## amorphous Al2O3 with 7.2 OH per nm², MoCl5 adsorbed on a full inhibitor layer of pyrrole (bound by pyrrole + OH* → C4H4N* + H2O; 2.7 per nm²), 1.11 nm² cell
transition-state theory on optB88-vdW//r2SCAN+rVV10 results
remark: not checked against measurements; one patch of a glass that a learned potential made; the slab has a lower form; with estimated vibrations
Arrhenius activation energy of molecular desorption (400 °C): 1.44 eV
log10 of the rate constant of molecular desorption in s⁻¹ (250 °C): 5.5
log10 of the rate constant of molecular desorption in s⁻¹ (400 °C): 8.6
log10 of the rate constant of molecular desorption in s⁻¹ (550 °C): 10.6

## amorphous SiO₂ with 4.1×10¹⁴ OH/cm², Mo(CO)6 adsorbed on a full inhibitor layer of CF3COOH (bound by CF3COOH + OH* → C2O2F3* + H2O; 3.4 per nm²), less one molecule per cell,, simulation cell cross-section 1.45 nm²
transition-state theory on HSE06-D3(BJ)//r2SCAN+rVV10 results
remark: not checked against measurements; one patch of a glass that a learned potential made; the slab has a lower form; with estimated vibrations
Arrhenius activation energy of molecular desorption (250 °C): 0.51 eV
log10 of the rate constant of molecular desorption in s⁻¹ (150 °C): 10.4
log10 of the rate constant of molecular desorption in s⁻¹ (250 °C): 11.6
log10 of the rate constant of molecular desorption in s⁻¹ (350 °C): 12.3

## clean Ru(0001), tetrakis(dimethylamido)hafnium adsorbed on a full inhibitor layer of pivalic acid (bound by tBuCOOH → C5H9O2* + ½ H2; 3.8 per nm²), less one molecule per cell,, simulation cell cross-section 1.57 nm²
transition-state theory on rev-vdW-DF2//r2SCAN+rVV10 results
remark: not checked against measurements; with estimated vibrations
Arrhenius activation energy of molecular desorption (250 °C): 0.72 eV
log10 of the rate constant of molecular desorption in s⁻¹ (150 °C): 10.4
log10 of the rate constant of molecular desorption in s⁻¹ (250 °C): 12.1

## amorphous TiO2 with 4.1 OH per nm², H2 adsorbed on a full inhibitor layer of butylphosphonic acid (bound by BuPO3H2 + OH* → PC4H10O3* + H2O; 3.4 per nm²), 1.46 nm² cell
transition-state theory on ωB97M-V//r2SCAN+rVV10 results
remark: r2SCAN+rVV10 missed its lab check on layers' densities and losses; one patch of a glass that a learned potential made
Arrhenius activation energy of molecular desorption (250 °C): 0.01 eV
log10 of the rate constant of molecular desorption in s⁻¹ (150 °C): 12.0
log10 of the rate constant of molecular desorption in s⁻¹ (250 °C): 12.0
log10 of the rate constant of molecular desorption in s⁻¹ (350 °C): 12.0
log10 of the rate constant of molecular desorption in s⁻¹ (450 °C): 12.0

## pristine C54-TiSi₂(001), tricarbonyl(trimethylenemethane)ruthenium adsorbed on a full inhibitor layer of pyridine (bound by pyridine → C5H4N* + H*; 3.8 per nm²), less one molecule per cell,, simulation cell cross-section 1.57 nm²
transition-state theory on r2SCAN+rVV10 results
remark: not checked against measurements; the slab has a lower form; with estimated vibrations
Arrhenius activation energy of molecular desorption (250 °C): 0.54 eV
log10 of the prefactor of molecular desorption in s⁻¹ (250 °C): 17.6
log10 of the rate constant of molecular desorption in s⁻¹ (150 °C): 11.1
log10 of the rate constant of molecular desorption in s⁻¹ (250 °C): 12.3

## bare W(110), (cyclopentadienyl)tris(dimethylamido)hafnium adsorbed on a full inhibitor layer of thiophene (bound by thiophene → C4H4S*; 2.7 per nm²), less one molecule per cell,, 1.48 nm² cell
transition-state theory on rev-vdW-DF2//r2SCAN+rVV10 results
remark: not checked against measurements; its electronic state is in doubt; with estimated vibrations
Arrhenius activation energy of molecular desorption (250 °C): 0.79 eV
log10 of the rate constant of molecular desorption in s⁻¹ (150 °C): 9.7
log10 of the rate constant of molecular desorption in s⁻¹ (250 °C): 11.5
log10 of the rate constant of molecular desorption in s⁻¹ (350 °C): 12.7

## bare Mo(110), (diisopropylamino)silane adsorbed on a full inhibitor layer of aniline (bound by aniline → C6H6N* + ½ H2; 2.6 per nm²), less one molecule per cell,, 1.54 nm² cell
transition-state theory on rev-vdW-DF2//r2SCAN+rVV10 results
remark: not checked against measurements; with estimated vibrations
Arrhenius activation energy of molecular desorption (250 °C): 3.17 eV
log10 of the rate constant of molecular desorption in s⁻¹ (150 °C): -19.1
log10 of the rate constant of molecular desorption in s⁻¹ (250 °C): -11.8
log10 of the rate constant of molecular desorption in s⁻¹ (350 °C): -7.0

## clean Cu(111), (cyclopentadienyl)tris(dimethylamido)hafnium adsorbed on a full inhibitor layer of 1,2,4-triazole (bound by triazole → C2H2N3* + ½ H2; 5.4 per nm²), less one molecule per cell,, simulation cell cross-section 1.48 nm²
transition-state theory on optB88-vdW//r2SCAN+rVV10 results
remark: not checked against measurements; the inhibitors move aside, over an unknown barrier; with estimated vibrations
Arrhenius activation energy of molecular desorption (250 °C): 1.51 eV
log10 of the rate constant of molecular desorption in s⁻¹ (150 °C): 1.5
log10 of the rate constant of molecular desorption in s⁻¹ (250 °C): 5.0
log10 of the rate constant of molecular desorption in s⁻¹ (350 °C): 7.3

## β-Si3N4(0001) with 6.0 Si-H and 6.0 NH per nm², RuO4 adsorbed, 1.50 nm² cell
transition-state theory on optB88-vdW//r2SCAN+rVV10 results
remark: not checked against measurements; an electron probably moves on adsorption
Arrhenius activation energy of molecular desorption (250 °C): 0.47 eV
log10 of the rate constant of molecular desorption in s⁻¹ (150 °C): 9.5
log10 of the rate constant of molecular desorption in s⁻¹ (250 °C): 10.6
log10 of the rate constant of molecular desorption in s⁻¹ (350 °C): 11.3
log10 of the rate constant of molecular desorption in s⁻¹ (450 °C): 11.8

## bare Si0.5Ge0.5(100), with buckled dimers (p(2×2)), SiCl4 adsorbed, 1.22 nm² cell
transition-state theory on optB88-vdW//r2SCAN+rVV10 results
remark: not checked against measurements; one random arrangement of the alloy
Arrhenius activation energy of molecular desorption (250 °C): 0.44 eV
log10 of the rate constant of molecular desorption in s⁻¹ (150 °C): 10.3
log10 of the rate constant of molecular desorption in s⁻¹ (250 °C): 11.3
log10 of the rate constant of molecular desorption in s⁻¹ (350 °C): 12.0
log10 of the rate constant of molecular desorption in s⁻¹ (450 °C): 12.4

## amorphous HfO₂ with 6.7×10¹⁴ OH/cm², dichlorobis(cyclopentadienyl)hafnium adsorbed on a full inhibitor layer of acetic acid (bound by AcOH + OH* → C2H3O2* + H2O; 6.7 per nm²), less one molecule per cell,, simulation cell cross-section 1.19 nm²
transition-state theory on rev-vdW-DF2//r2SCAN+rVV10 results
remark: not checked against measurements; a better pose may have been missed; one patch of a glass that a learned potential made; with estimated vibrations
Arrhenius activation energy of molecular desorption (250 °C): 0.57 eV
log10 of the rate constant of molecular desorption in s⁻¹ (150 °C): 10.9
log10 of the rate constant of molecular desorption in s⁻¹ (250 °C): 12.2
log10 of the rate constant of molecular desorption in s⁻¹ (350 °C): 13.1

## amorphous Ta₂O₅ with 4.7×10¹⁴ OH/cm², bis(tert-butylimido)bis(dimethylamido)molybdenum adsorbed, simulation cell cross-section 1.27 nm²
transition-state theory on rev-vdW-DF2//r2SCAN+rVV10 results
remark: not checked against measurements; a lower, reacted state exists; crowded by its periodic images; one patch of a glass that a learned potential made; the slab has a lower form
Arrhenius activation energy of molecular desorption (250 °C): 1.47 eV
log10 of the rate constant of molecular desorption in s⁻¹ (150 °C): 4.3
log10 of the rate constant of molecular desorption in s⁻¹ (250 °C): 7.7
log10 of the rate constant of molecular desorption in s⁻¹ (350 °C): 10.0
log10 of the rate constant of molecular desorption in s⁻¹ (450 °C): 11.6